First-principles data

## amorphous In-Zn mixed oxide with a molar In-to-Zn ratio of 1:3, O atom (bonded to 2 In and 2 Zn; 3.35 Å from the defect) (the lower in coupling of 2 such) at interstitial H (charge -1; as a hydroxyl; nearest metals Zn at 2.3 Å, Zn at 2.4 Å, In at 2.7 Å, Zn at 2.7 Å and Zn at 2.8 Å)
LAK on r2SCAN geometries results
remark: such values missed their lab check; a learned potential made the glass; it may ionize in a larger cell; metals trap two of the electrons, and in HSE06 such forms are almost never as stable as charge +1; the sign means little, as η is near 1
NQCC C_Q for ¹⁷O: -1.66 MHz

## gas-phase reaction Bi(tBu)Cl2 → BiCl2 + tBu
PBE0-D3(BJ) results
remark: not checked against measurements
enthalpy of bond dissociation at 298 K: 178.8 kJ/mol
molar reaction entropy Δ_rS_m at 298 K and 1 bar: 196 J/(mol K)